cubic Pd-Hg compound PdHg (Pm-3m, cubic) / r2SCAN / share of sunlight that a flat surface absorbs 33 % / plasmonic quality −ε1/ε2 at 633 nm 0.43 / reflectance at 633 nm 55 % / transmittance of daylight through a film 10 nm thick 40 %
hexagonal calcium yttrium platinum phosphide CaYPt2P2 (P-6m2, hexagonal) / r2SCAN+rVV10 / share of sunlight that a flat surface absorbs 51 % / plasmonic quality −ε1/ε2 at 633 nm 0.00 / reflectance at 633 nm 48 %
Chevrel-type CdMo6S8 / r2SCAN / share of sunlight that a flat surface absorbs 59 % / plasmonic quality −ε1/ε2 at 633 nm 0.00 / reflectance at 633 nm 44 % / transmittance of daylight through a film 10 nm thick 30 % / contrast of the reflectance between polarisations at 633 nm 4 points / ratio of the second-greatest to the greatest of the three principal plasma energies 0.88
trigonal ordered Ta0.5Nb0.5S2 (P-3m1, trigonal) / r2SCAN / share of sunlight that a flat surface absorbs 57 % / plasmonic quality −ε1/ε2 at 633 nm 0.10 / reflectance at 633 nm 44 % / transmittance of daylight through a film 10 nm thick 63 % / contrast of the reflectance between polarisations at 633 nm 30 points / ratio of the second-greatest to the greatest of the three principal plasma energies 1
AlB2-type zirconium diboride / r2SCAN / share of sunlight that a flat surface absorbs 45 % / plasmonic quality −ε1/ε2 at 633 nm 0.00 / reflectance at 633 nm 53 % / transmittance of daylight through a film 10 nm thick 21 %
tetragonal thorium bismuth telluride ThBi4Te (P4/nmm, tetragonal) / r2SCAN / share of sunlight that a flat surface absorbs 26 % / plasmonic quality −ε1/ε2 at 633 nm 0.64 / reflectance at 633 nm 74 % / contrast of the reflectance between polarisations at 633 nm 22 points
rhombohedral Nb-Mo-Pd compound Nb6MoPd (R-3m, rhombohedral) / r2SCAN+rVV10 / share of sunlight that a flat surface absorbs 29 % / plasmonic quality −ε1/ε2 at 633 nm 0.48 / reflectance at 633 nm 69 % / transmittance of daylight through a film 10 nm thick 17 % / contrast of the reflectance between polarisations at 633 nm 2 points / mean ε2 of the transitions between bands from 800 to 2500 nm 70.5
hexagonal Ba-Sn compound BaSn4 (P6/mmm, hexagonal) / r2SCAN / share of sunlight that a flat surface absorbs 30 % / plasmonic quality −ε1/ε2 at 532 nm 0.60 / reflectance at 532 nm 69 % / transmittance of daylight through a film 10 nm thick 21 % / contrast of the reflectance between polarisations at 532 nm 21 points / ratio of the second-greatest to the greatest of the three principal plasma energies 1
tetragonal Sr-Pd-Al compound SrPd2Al2 (I4/mmm, tetragonal) / r2SCAN / share of sunlight that a flat surface absorbs 25 % / plasmonic quality −ε1/ε2 at 633 nm 1.78 / reflectance at 633 nm 78 % / transmittance of daylight through a film 10 nm thick 50 % / contrast of the reflectance between polarisations at 633 nm 0 points / ratio of the second-greatest to the greatest of the three principal plasma energies 1
trigonal strontium gold telluride Sr5Au4Te3 (P-3m1, trigonal) / r2SCAN+rVV10 / share of sunlight that a flat surface absorbs 68 %
hexagonal sodium platinum boride NaPt3B2 (P6/mmm, hexagonal) / r2SCAN / share of sunlight that a flat surface absorbs 41 % / plasmonic quality −ε1/ε2 at 633 nm 0.14 / reflectance at 633 nm 56 % / transmittance of daylight through a film 10 nm thick 28 % / contrast of the reflectance between polarisations at 633 nm 19 points
trigonal hafnium copper phosphide HfCu2P2 (P-3m1, trigonal) / r2SCAN / share of sunlight that a flat surface absorbs 53 % / plasmonic quality −ε1/ε2 at 633 nm 0.00 / reflectance at 633 nm 42 % / share of daylight that a film 10 nm thick passes 29 %
Zr2TiBeN (Cmcm) / r2SCAN+rVV10 / share of sunlight that a flat surface absorbs 46 % / plasmonic quality −ε1/ε2 at 633 nm 0.00 / reflectance at 633 nm 55 %
tetragonal Cu-Ga-Al compound CuGaAl (P4/nmm, tetragonal) / r2SCAN / share of sunlight that a flat surface absorbs 33 % / plasmonic quality −ε1/ε2 at 633 nm 0.00 / reflectance at 633 nm 58 %
orthorhombic Sr-Ni-In compound SrNiIn4 (Cmcm, orthorhombic) / r2SCAN+rVV10 / share of sunlight that a flat surface absorbs 31 % / plasmonic quality −ε1/ε2 at 1064 nm 0.39 / reflectance at 1064 nm 72 % / transmittance of daylight through a film 10 nm thick 22 % / contrast of the reflectance between polarisations at 1064 nm 11 points / ratio of the second-greatest to the greatest of the three principal plasma energies 0.79
orthorhombic CuSeS (Pmn2_1, orthorhombic) / r2SCAN / share of sunlight that a flat surface absorbs 52 % / plasmonic quality −ε1/ε2 at 633 nm 0.00 / reflectance at 633 nm 21 %
rhombohedral ordered Mg1.5Cd1.5Ag6Al (R3, rhombohedral) / r2SCAN / share of sunlight that a flat surface absorbs 23 % / plasmonic quality −ε1/ε2 at 633 nm 1.02 / reflectance at 633 nm 77 % / transmittance of daylight through a film 10 nm thick 20 % / contrast of the reflectance between polarisations at 633 nm 8 points / ratio of the second-greatest to the greatest of the three principal plasma energies 1
orthorhombic Sc-Pt-Ga compound ScPtGa (Pnma, orthorhombic) / r2SCAN / share of sunlight that a flat surface absorbs 43 % / plasmonic quality −ε1/ε2 at 633 nm 0.00 / reflectance at 633 nm 45 % / share of daylight that a film 10 nm thick passes 33 %
orthorhombic Y-Cd-In-Sn compound YCdInSn (Pmmm, orthorhombic) / r2SCAN / share of sunlight that a flat surface absorbs 29 % / plasmonic quality −ε1/ε2 at 532 nm 0.63 / reflectance at 532 nm 66 % / transmittance of daylight through a film 10 nm thick 21 % / contrast of the reflectance between polarisations at 532 nm 10 points
orthorhombic thorium telluride ThTe5 (Cmcm, orthorhombic) / r2SCAN+rVV10 / share of sunlight that a flat surface absorbs 39 % / plasmonic quality −ε1/ε2 at 633 nm 0.77 / reflectance at 633 nm 62 %
TlY2Te6 (I4/mmm) / r2SCAN / share of sunlight that a flat surface absorbs 44 % / plasmonic quality −ε1/ε2 at 633 nm 0.00 / reflectance at 633 nm 55 % / transmittance of daylight through a film 10 nm thick 68 %
4Hb-tantalum disulfide / r2SCAN / share of sunlight that a flat surface absorbs 63 % / plasmonic quality −ε1/ε2 at 633 nm 0.00 / reflectance at 633 nm 28 % / transmittance of daylight through a film 10 nm thick 63 %
rhombohedral titanium gallium carbide Ti5Ga2C3 (R-3m, rhombohedral) / r2SCAN / share of sunlight that a flat surface absorbs 48 % / plasmonic quality −ε1/ε2 at 532 nm 0.00 / reflectance at 532 nm 48 % / transmittance of daylight through a film 10 nm thick 24 % / contrast of the reflectance between polarisations at 532 nm 9 points
hexagonal magnesium gallium nitride Mg2GaN (P6_3/mmc, hexagonal) / r2SCAN+rVV10 / share of sunlight that a flat surface absorbs 37 % / plasmonic quality −ε1/ε2 at 633 nm 1.52 / reflectance at 633 nm 63 % / transmittance of daylight through a film 10 nm thick 58 % / contrast of the reflectance between polarisations at 633 nm 60 points
MgVPt2 (P4/mmm) / r2SCAN / share of sunlight that a flat surface absorbs 37 % / plasmonic quality −ε1/ε2 at 633 nm 0.16 / reflectance at 633 nm 60 % / transmittance of daylight through a film 10 nm thick 20 %
hexagonal molybdenum gallium carbide Mo2Ga2C (P6_3/mmc, hexagonal) / r2SCAN / share of sunlight that a flat surface absorbs 46 % / plasmonic quality −ε1/ε2 at 532 nm 0.00 / reflectance at 532 nm 53 % / transmittance of daylight through a film 10 nm thick 17 % / contrast of the reflectance between polarisations at 532 nm 3 points
hexagonal TaSeS (P6_3/mmc, hexagonal) / r2SCAN / share of sunlight that a flat surface absorbs 62 % / transmittance of daylight through a film 200 nm thick 5 %
In3SbTe2 (P-3m1) / r2SCAN+rVV10 / share of sunlight that a flat surface absorbs 40 % / plasmonic quality −ε1/ε2 at 633 nm 0.00 / reflectance at 633 nm 50 % / transmittance of daylight through a film 10 nm thick 16 % / contrast of the reflectance between polarisations at 633 nm 0 points
hexagonal hafnium nickel beryllium silicide Hf2NiBeSi2 (P-6m2, hexagonal) / r2SCAN / share of sunlight that a flat surface absorbs 48 % / plasmonic quality −ε1/ε2 at 633 nm 0.00 / reflectance at 633 nm 42 %
Au3Cd (Pm-3m) / r2SCAN / share of sunlight that a flat surface absorbs 19 % / plasmonic quality −ε1/ε2 at 633 nm 2.18 / reflectance at 633 nm 79 % / transmittance of daylight through a film 10 nm thick 46 % / contrast of the reflectance between polarisations at 633 nm 0 points / ratio of the second-greatest to the greatest of the three principal plasma energies 1
trigonal molybdenum indium carbide Mo2In7C (P-3m1, trigonal) / r2SCAN / share of sunlight that a flat surface absorbs 19 % / plasmonic quality −ε1/ε2 at 633 nm 1.18 / reflectance at 633 nm 83 % / transmittance of daylight through a film 10 nm thick 13 % / contrast of the reflectance between polarisations at 633 nm 7 points / mean ε2 of the transitions between bands from 800 to 2500 nm 103.4
tetragonal Ag4BrF2 (P4/mmm, tetragonal) / r2SCAN+rVV10 / share of sunlight that a flat surface absorbs 67 % / plasmonic quality −ε1/ε2 at 1550 nm 0.77 / reflectance at 1550 nm 62 % / contrast of the reflectance between polarisations at 1550 nm 9 points